With r²SCAN, we obtain for an In atom (bonded to 5 O; to 6 O without the defect; 3.76 Å from the defect) at an O vacancy holding one H (charge +1; as H on metal; the missing O was bonded to 1 In, 1 Ga and 2 Zn; nearest metals Zn at 1.6 Å, In at 2.2 Å, Zn at 2.6 Å, Ga at 3.1 Å and In at 3.4 Å) in amorphous phase of InGaZnO4 (270 K/ps quench) (remark: not checked against measurements; a learned potential made the glass; includes a lasting rearrangement of the glass; without the cell's charged background, about 0.2 eV higher per unit of positive charge; with the core hole its sign may differ) an initial-state In 1s core-level binding energy shift relative to the In average in the defect-free film of 0.79 eV and an initial-state In 1s core-level binding energy shift relative to the same atom in the defect-free structure of 0.29 eV.